Simulation summary

bare Al(111), surface Al atom (bonded to 9 Al, and to Pt of the adsorbate; 0.2 Å above the adsorbate-free surface's top heavy atom) beside reacted Pt(MeCp)Me3 (split into C3H9Pt (on Al) and C6H7 (on Al)), coverage 0.91 per nm² / PBEsol ΔSCF on r²SCAN+rVV10 geometries (remark: its lab check passed, but had no case like this; other products may be lower) / E_B(Al 2p3/2) (E_F = 0, calibrated to one experimental line): 73.11 eV / Al 2p3/2 chemical shift referenced to the substrate's own Al 2p3/2 line: 0.46 eV